DFT results

| Formula | Symmetry | Case | Method | Remark | Result |
|---|---|---|---|---|---|
| MgZn3S3Te | Pm | Li substituting for Zn (site 3 of 3), 8.33% Li | DFT-PBEsol | doubtful | net spin moment of the cell 0.258 μB; largest spin moment on one atom 0.045 μB |
| trigonal Hf3S4Se2 | #157 | neutral S vacancy (V_S) (site 1 of 2), 27-atom supercell, elemental reference states | rev-vdW-DF2 | doubtful: it includes the strain energy of another functional's geometry | formation energy 4.29 eV |
| orthorhombic Pt2CuAl | #47 | neutral Pt vacancy (V_Pt), 32-atom supercell, elemental reference states | r²SCAN+SOC | doubtful: it includes the strain energy of another functional's geometry | formation energy 1.97 eV |
| BaSrTa2N2O4 | Cm | - | MACE-MPA-0 (machine-learned potential) | - | formation energy -2.49 eV per atom |
| MgSc3Fe8 | R3m | neutral Sc vacancy (next to 12 Fe and 4 Sc), 36-atom cell, from the pure elements | r²SCAN+rVV10 | doubtful: it includes the strain energy of another functional's geometry | formation energy 3.97 eV |
| orthorhombic Mg2Y3Au3Zn | #38 | - | r²SCAN+SOC | - | computed band gap 0.00 eV |
| monoclinic Pd6CuIn5 | #12 | neutral antisite Cu on the In sublattice (Cu_In) (site 3 of 3), 24-atom host supercell | optB88-vdW | - | density of states within about 0.4 eV of the Fermi level 0.378 states/eV per atom |
| tetragonal CuAsO4 | #82 | neutral H at an interstitial site (H_i), 24-atom host supercell | DFT (r2SCAN) | - | net spin moment of the cell 1 μB; largest spin moment on one atom 0.686 μB |